With PBEsol, we obtain for the (110) surface of Sc2InN3 (space group I4/mmm) (6.8 Å film) a mean NN distance of 2.200 Å, a distance between the top and bottom atomic planes of the slab of 4.617 Å and a minimum nearest-neighbour distance of 2.165 Å.
With PBE, we obtain for the (100) orthorhombic chromium(III) tantalate surface (space group Cmmm, no. 65) (d_slab = 13.0 Å) a mean NN distance of 1.924 Å, a distance between the top and bottom atomic planes of the slab of 12.37 Å and a minimum nearest-neighbour distance of 1.830 Å.
Calculations on the (001) rocksalt common salt surface (d_slab = 11.2 Å) with PBEsol yield a mean NN distance of 2.779 Å, a distance between the top and bottom atomic planes of the slab of 8.497 Å and a minimum nearest-neighbour distance of 2.759 Å.
With rev-vdW-DF2, we obtain for a sheet of rhombohedral GeBiSbSe4 (space group R3m, no. 160) (number of layers: 2) a mean NN distance of 2.812 Å, a distance between the outermost atomic planes of 23.71 Å and an average interlayer distance d of 13.16 Å.
With PBEsol, we obtain for the (10-10) surface of NiAl (space group R-3m) (6.2 Å film) a mean NN distance of 2.408 Å, a distance between the top and bottom atomic planes of the slab of 5.242 Å and a minimum nearest-neighbour distance of 2.379 Å.
With PBE, we obtain for the (11-20) surface of Cd4S3Se (space group P3m1) (6.4 Å film) a mean NN distance of 2.521 Å, a distance between the top and bottom atomic planes of the slab of 4.751 Å and a minimum nearest-neighbour distance of 2.469 Å.
Calculations on the (10-10) alpha-gallium mononitride surface (d_slab = 5.6 Å) with PBE yield a mean NN distance of 1.861 Å, a distance between the top and bottom atomic planes of the slab of 3.675 Å and a minimum nearest-neighbour distance of 1.835 Å.
Calculations on the (10-10) trigonal ruthenium nickel silicide RuNi2Si6 surface (space group P-3m1, no. 164) (d_slab = 6.7 Å) with PBEsol yield a mean NN distance of 2.304 Å, a distance between the top and bottom atomic planes of the slab of 5.306 Å and a minimum nearest-neighbour distance of 2.222 Å.
With rev-vdW-DF2, we obtain for a sheet of rhombohedral GeBi2Te4 (space group R-3m, no. 166) (1-layer) a mean NN distance of 3.036 Å, a distance between the outermost atomic planes of 11.07 Å and a unit cell dimension a of 4.331 Å.
Calculations on the (100) surface of KLaPdO3 (space group C2/m) (13.0 Å film) with PBE yield a mean NN distance of 2.235 Å, a distance between the top and bottom atomic planes of the slab of 10.76 Å and a minimum nearest-neighbour distance of 2.015 Å.
With PBEsol, we obtain for the (100) surface of Au3In (space group Pmmn) (9.4 Å film) a mean NN distance of 2.902 Å, a distance between the top and bottom atomic planes of the slab of 7.508 Å and a minimum nearest-neighbour distance of 2.887 Å.
Calculations on the (110) L10 PdPt surface (space group P4/mmm, no. 123) (d_slab = 13.6 Å) with r2SCAN yield a mean NN distance of 2.736 Å, a distance between the top and bottom atomic planes of the slab of 11.88 Å and a minimum nearest-neighbour distance of 2.693 Å.
With PBEsol, we obtain for the (100) tetragonal Be-Ni compound Be3Ni surface (space group I4/mmm, no. 139) (d_slab = 4.7 Å) a mean NN distance of 2.165 Å, a distance between the top and bottom atomic planes of the slab of 3.036 Å and a minimum nearest-neighbour distance of 2.146 Å.
Calculations on a sheet of triclinic PdPtSe2S2 (space group P-1, no. 2) (1-layer) with rev-vdW-DF2 yield a mean NN distance of 2.302 Å, a distance between the outermost atomic planes of 1.709 Å, a unit cell dimension a of 5.537 Å and a lattice parameter b of 5.656 Å.
With PBEsol, we obtain for the (11-20) rhombohedral dichromium tritelluride surface (space group R-3, no. 148) (d_slab = 6.8 Å) a mean NN distance of 2.624 Å, a distance between the top and bottom atomic planes of the slab of 5.546 Å and a minimum nearest-neighbour distance of 2.583 Å.
With PBEsol, we obtain for a (001) film of titanium disilicide (ca. 7 Å thick, outermost silicon exchanged for vanadium) a mean NN distance of 2.509 Å, a distance between the outermost atomic planes of 5.694 Å and a dNN between a substituted site and the rest of the film of 2.502 Å.